According to r²SCAN, a tantalum dopant on a silicon site in zinc blende GeSi (ordered model, charge +1, Ta relaxed off the site, like an interstitial beside a vacancy) has a Ta–Ge distance for the 3rd nearest Ge atom among the neighbors of Ta and of its initial site of 2.65 Å, a Ta–Ge bond-stretching force constant (3rd closest Ge atom among the neighbours of Ta and of its original site) of 5.6 eV/Å², an interatomic distance between Ta and the 4th through 6th closest of the germanium atoms adjacent to it or to its unrelaxed position of 3.00 Å, a Ta–Ge stretching force constant for the 4th to 6th nearest Ge among the neighbors of Ta and of its initial site of 1.7 eV/Å², a 7th shortest Ta···Ge contact distance among Ge atoms adjacent to Ta or to its initial position of 4.38 Å and a longitudinal spring constant between tantalum and its 7th nearest germanium atom among the neighbors of its relaxed and initial positions of 0.3 eV/Å².